Calculated properties

Formula  Space group  Case  Theory  Remark  Substitution energy [eV]
davemaoite (calcium metasilicate)  Pm-3m  rhenium at the silicon position (ReSi), substituted fraction x = 1/8  MACE-MPA-0+D3(BJ) (machine-learned potential)  -  6.59
Hf2As  P31m  Pb substituting for As (site 1 of 2), 1 in 9  optB88-vdW  doubtful: it includes the strain energy of another functional's geometry  2.88
orthorhombic PtKRbTe2  Imm2  cesium at the rubidium position (CsRb), substituted fraction x = 1/8  GGA-PBEsol  -  -0.03
cubic In2Pt  Fm-3m  vanadium at the platinum position, substituted fraction x = 1/8  PET-OMat-S (machine-learned potential)  -  3.01